Calculated properties

r2SCAN+rVV10 gives a substrate-free HfO2 film with a thickness of 12 cation layers, cut parallel to the (011) plane of the polar Pca21 crystal (c as the polar axis, 1×2 slab, 1 O²⁻ removed from the negative side and placed on the positive side in each 74 Å² cell) (remark: not checked against measurements) a spacing between cation layers 1 and 2 (counted from the polarization's positive face) of 1.479 Å, a spacing between cation layers 2 and 3 (counted from the polarization's positive face) of 1.867 Å, a spacing between cation layers 3 and 4 (counted from the polarization's positive face) of 1.737 Å, a spacing between cation layers 4 and 5 (counted from the polarization's positive face) of 1.787 Å, a spacing between cation layers 5 and 6 (counted from the polarization's positive face) of 1.764 Å and a spacing between cation layers 6 and 7 (counted from the polarization's positive face) of 1.783 Å.
r2SCAN+rVV10 gives a substrate-free Hf0.5Zr0.5O2 film with a thickness of 5 cation layers, cut parallel to the (001) plane of the polar Pca21 crystal ([001] polar axis, Hf and Zr on alternating atomic planes, pristine surfaces identified by the unrelaxed slab's polarization) (remark: not checked against measurements; the film left that phase as it relaxed, and what it became depends on the search) a spacing between cation layers 1 and 2 (counted from the polarization's positive face) of 2.662 Å, a spacing between cation layers 2 and 3 (counted from the polarization's positive face) of 2.658 Å, a spacing between cation layers 3 and 4 (counted from the polarization's positive face) of 2.635 Å and a spacing between cation layers 4 and 5 (counted from the polarization's positive face) of 2.724 Å.
r2SCAN+rVV10 gives an M-phase (P21/c) ZrO2 (001) film with 6 layers of metal ions and vacuum on both sides (O → NH substitution, 2 per 27 Å² on each side) (remark: not checked against measurements) a spacing between cation layers 1 and 2 (counted from the surface, mean of both faces) of 2.551 Å, a spacing between cation layers 2 and 3 (counted from the surface, mean of both faces) of 2.641 Å and a spacing between cation layers 3 and 4 (counted from the surface, mean of both faces) of 2.644 Å.